Within DFT (r2SCAN), intermetallic NbRuCuAl in Pmmm is found to have a density of states within about 0.4 eV of the Fermi energy of 0.487 states/eV per atom. Within GW (G0W0@PBE), the barium titanium tin oxide Ba$_{2}$TiSnO$_{6}$ in Fm$\bar{3}$m is found to have a theoretical electronic band gap of 4.3 eV. A 2D sheet of Ga$_{3}$In$_{3}$S$_{2}$Se$_{4}$ was studied in PBE+D3 (remark: doubtful), where its electron affinity χ equals 4.2 eV. The (100) face of AsNbP in C2/m (4.0 Å thin film) was studied in DFT (r2SCAN), where its work function Φ equals 4.3 eV. Within DFT-PBEsol, As$_{2}$Ga$_{3}$Sb in Imm2 is found to have a volume per atom of 25 Å³ per atom. When bulk ZnSe0.5Te0.5 (alloy, F-43m) is measured, the band gap is 2.3 eV. The (11$\bar{2}$0) face of ordered ZnSe$_{0.5}$Te$_{0.5}$ in P3m1 (4.1 Å thin film) was studied in PW91, where its theoretical minimum direct band gap equals 3.003 eV. A neutral Sb interstitial in rock-salt LaSb in Fm-3m (32-atom cell) was studied in DFT (LDA) (remark: doubtful), where its density of states within about 0.4 eV of the Fermi energy equals 0.346 states/eV per atom. Within PBE+D3(BJ), the tantalum molybdenum sulfide Ta$_{3}$MoS$_{8}$ in Cm is found to have a mean Ta–neighbor distance (6 nearest neighbors) of 2.457 Å. Within DFT (LDA), a 2D sheet of ordered SnSe$_{0.25}$S$_{1.75}$ (remark: doubtful) is found to have an IP of 6.7 eV. Within MACE-MPA-0 (machine-learned potential), ordered In$_{0.8}$Al$_{0.2}$P$_{0.6}$As$_{0.4}$ in Cm is found to have a volume per atom of 26 Å³ per atom. Within DFT-PBEsol, the (010) face of aluminum gallium arsenide Al$_{2}$GaAs$_{3}$ in Imm2 (18.3 Å thin film) (remark: doubtful: it includes the strain energy of another functional's geometry) is found to have a surface energy per unit area of 0.8 J/m². Within DFT-PBEsol, the (11$\bar{2}$0) face of intermetallic CdPb in R$\bar{3}$m (8.5 Å thin film) is found to have a density of states within about 0.2 eV of the Fermi energy of 0.557 states/eV per atom. the sodium strontium phosphide NaSrP in P$\bar{6}$2m was studied in DFT-PBEsol, where its ΔE$_{f}$ equals -0.8 eV per atom. Within DFT-PBEsol, the (001) face of B20 AuBe (9.3 Å thin film) is found to have a ⟨d$_{NN}$⟩ of 2.390 Å, a film thickness (nucleus to nucleus) of 7.676 Å and a minimum atomic pair distance r$_{min}$ of 2.331 Å. A neutral Se-site vacancy in GeSb$_{2}$SeTe$_{3}$ in R3m ((0001) biaxial strain ε = -1.5% (indexed on the ordered crystal's axes), 28 atoms per cell, elemental reference states) was studied in rVV10, where its E$_{form}$ equals 1.5 eV. Within MACE-MPA-0 (machine-learned potential), GeLuO$_{6}$ScTi in R3 is found to have an elastic constant C$_{44}$ of 59.43 GPa, a highest zone-center phonon frequency of the computed cell of 635.0 cm⁻¹ and an excess enthalpy over a mechanical mixture of R3 GeSc$_{2}$TiO$_{6}$ and R3 GeLu$_{2}$TiO$_{6}$ of -10.04 meV per atom. A 2D sheet of AlB$_{3}$N$_{4}$ was studied in PBE+D3, where its theoretical electronic band gap equals 4.1 eV. When SeZn (F-43m) is measured, the electron affinity is 4.09 eV (300 K). The (10$\bar{1}$0) face of wurtzite SeZn in P6$_{3}$mc (13.8 Å thin film) was studied in rev-vdW-DF2, where its electron affinity χ equals 4.2 eV. Within DFT-PBEsol, N substituting for O in HfZrO4 in I41/a (6.25% N) is found to have a total spin magnetic moment of the cell of 1 μB and a largest on-site spin moment of 0.595 μB. Within DFT-PBE, a neutral Se-on-S antisite (site 2 of 2) in Cd3SSeTe in P3m1 (36-atom cell) is found to have a mean radial displacement of the defect's first coordination shell (positive outward) of 0.088 Å and a greatest distance moved by any host atom of 0.096 Å. Ge$_{4}$PbSi$_{3}$ in P$\bar{4}$3m was studied in PET-MAD-S 1.6 (machine-learned potential), where its volume per atom equals 24 Å³ per atom. intermetallic Nb$_{2}$WCo$_{9}$ in R3m was studied in PET-OMat-S (machine-learned potential), where its bulk modulus equals 222 GPa. intermetallic RuCo in P2/m was studied in DFT-PBE, where its density of states within about 0.2 eV of the Fermi energy equals 1.478 states/eV per atom, its electron spin polarization in an energy window around E$_{F}$ equals -7.61 % and its largest on-site spin moment equals 1.127 μB. Within DFT (r2SCAN), the (010) face of silver aluminum oxide AgAlO$_{2}$ in Pna2$_{1}$ (10.3 Å thin film) is found to have a ⟨d$_{NN}$⟩ of 1.874 Å, a film thickness (nucleus to nucleus) of 9.393 Å and a minimum atomic pair distance r$_{min}$ of 1.691 Å. The (10-11) surface of AgAl in R-3m (5.1 Å film) was studied in DFT (LDA) (remark: doubtful), where its density of states within about 0.2 eV of the Fermi energy equals 0.359 states/eV per atom. Within DFT-PBEsol, the (100) face of CrB-type CaSi (6.7 Å thin film) is found to have a surface energy per unit area of 1.1 J/m². Within DFT (LDA), Ti2TaNbRu4 in R-3m is found to have a density of states within about 0.4 eV of the Fermi energy of 1.125 states/eV per atom. Neutral Mo on the Nb site (site 1 of 2) in niobium molybdenum rhenium sulfide Nb$_{2}$MoReS$_{8}$ in Pmm2 (supercell size: 24 atoms, reference: pure elements) was studied in DFT-PBE (remark: doubtful: it includes the strain energy of another functional's geometry), where its E$_{form}$ equals 0.4 eV. Within hybrid DFT (HSE06), the (11$\bar{2}$0) face of copper indium telluride CuInTe$_{2}$ in P3m1 (8.8 Å thin film) is found to have an IP of 5.1 eV. Within DFT-PBEsol, the (110) surface of rock-salt RbBr in Fm-3m (14.5 Å film) is found to have an electron affinity χ of 1.7 eV. The (110) face of ruthenium oxide RuO$_{2}$ in I4$_{1}$/amd (4.0 Å thin film) was studied in PW91 (remark: doubtful: it includes the strain energy of another functional's geometry), where its surface energy per unit area equals 1.6 J/m². A 2D sheet of ordered As$_{2}$Se$_{1.5}$S$_{1.5}$ was studied in PET-OMat-S+D3(BJ) (machine-learned potential), where its E$_{mix}$ (reference: As$_{2}$S$_{3}$ and As$_{2}$Se$_{3}$ sheets of the same type) equals 2.601 meV per atom.